First-principles data

DFT-r2SCAN run on Y4AlCl5 (C2/m) finished: near-Fermi-level density of states (DOS, window half-width ≈ 0.2 eV) = 0.325 states/eV per atom
DFT-HSE06 run on 9R Cu finished: near-Fermi-level density of states (DOS, window half-width ≈ 0.2 eV) = 0.235 states/eV per atom, avg. Fermi velocity v_F = 13.15 10⁵ m/s
HSEsol run on Fe4PtNi, slab cut parallel to the (110) plane, about 8 Å thick (on the ordered crystal's own axes), with Ru for the outermost Fe finished: near-Fermi-level density of states (DOS, window half-width ≈ 0.2 eV) = 0.424 states/eV per atom, spin polarization ratio near the Fermi energy = -9.65 %, largest on-site spin moment = 3.355 μ_B
DFT-PBEsol run on Hf3CSb (Cmcm) finished: near-Fermi-level density of states (DOS, window half-width ≈ 0.2 eV) = 0.400 states/eV per atom, VRH shear modulus G = 84.61 GPa, Young's modulus (Voigt–Reuss–Hill average) = 214.8 GPa, Poisson's ratio (Hill) = 0.269, polycrystalline P-wave velocity = 4.604 km s⁻¹, polycrystalline transverse sound velocity = 2.587 km s⁻¹
rMS-RPBEl run on Li2MgIn (Fm-3m), (110) facet, 11.7 Å film (remark: doubtful) finished: near-Fermi-level density of states (DOS, window half-width ≈ 0.2 eV) = 0.354 states/eV per atom
DFT-HSE06 run on CaLaPdAu, slab cut parallel to the (110) plane, about 10 Å thick, with Ni for the outermost Au finished: near-Fermi-level density of states (DOS, window half-width ≈ 0.2 eV) = 0.599 states/eV per atom
HSEsol run on Y6P5As (C2/m), (010) facet, 6.0 Å film finished: near-Fermi-level density of states (DOS, window half-width ≈ 0.2 eV) = 0.243 states/eV per atom
DFT-r2SCAN run on HfPdIn (P-62m) finished: near-Fermi-level density of states (DOS, window half-width ≈ 0.2 eV) = 0.426 states/eV per atom
DFT-r2SCAN run on Ti5Sb (Cmmm), (010) facet, 13.0 Å film finished: near-Fermi-level density of states (DOS, window half-width ≈ 0.2 eV) = 1.426 states/eV per atom
DFT-r2SCAN run on PdNiIn2Bi (P3m1), (11-20) surface, 6.7 Å film finished: near-Fermi-level density of states (DOS, window half-width ≈ 0.2 eV) = 0.499 states/eV per atom
DFT-HSE06 run on HgTl, slab cut parallel to the (110) plane, about 11 Å thick (remark: doubtful) finished: near-Fermi-level density of states (DOS, window half-width ≈ 0.2 eV) = 0.408 states/eV per atom
optB88-vdW run on LiCu2Si (Fm-3m), (110) facet, 4.0 Å film (remark: doubtful) finished: near-Fermi-level density of states (DOS, window half-width ≈ 0.2 eV) = 0.273 states/eV per atom
DFT-HSE06 run on Ti3AgTe6 (R-3), (10-10) facet, 7.6 Å film finished: near-Fermi-level density of states (DOS, window half-width ≈ 0.2 eV) = 0.401 states/eV per atom
DFT-r2SCAN run on Mg3RhAl3Si2 (P-62m), (10-10) facet, 11.6 Å film finished: near-Fermi-level density of states (DOS, window half-width ≈ 0.2 eV) = 0.316 states/eV per atom
DFT-r2SCAN run on TiMnRh2 (P4/mmm) finished: near-Fermi-level density of states (DOS, window half-width ≈ 0.2 eV) = 0.193 states/eV per atom, avg. Fermi velocity v_F = 3.467 10⁵ m/s, spin polarization ratio near the Fermi energy = 11.37 %, largest on-site spin moment = 4.012 μ_B
DFT-r2SCAN run on Ba2AuCu (Amm2) finished: near-Fermi-level density of states (DOS, window half-width ≈ 0.2 eV) = 0.719 states/eV per atom, avg. Fermi velocity v_F = 4.314 10⁵ m/s